First-principles data

When an O atom (in C6H20GeHfN3O3; bonded to H and Ge; donating an H bond to N; one of 2 alike) of the adsorbed product of the step Ge-O-H* + Hf(NMe2)4 → Ge-O-Hf(NMe2)3* + HNMe2 (earlier: GeCl4 binds at O-H and loses Cl as HCl, then H2O replaces the grafted group's Cl with OH, releasing HCl (three times)) on α-cristobalite SiO2(101) surface with 4.9 single silanol groups per nm² (coverage 0.61 per nm²) is calculated with r2SCAN on r2SCAN+rVV10 geometries (remark: the product may have lower forms), the ground-state Bader charge of O is -1.26 e, the Bader charge of O with the core hole (hole charge included) is -0.76 e, the number of electrons gained by the adsorbate on core-hole formation from Bader analysis, which overestimates the charge transfer is 0.14 and the full span of initial-state O 1s XPS shifts within the set of like atoms (highest − lowest) is 0.32 eV.
When an O atom (bonded to C, and to Al of the surface; one of 2 alike) of intact adsorbed CoCp(CO)2 on bare α-Al2O3(0001) (coverage 0.73 per nm²) is calculated with r2SCAN on r2SCAN+rVV10 geometries, the ground-state Bader charge of O is -1.27 e.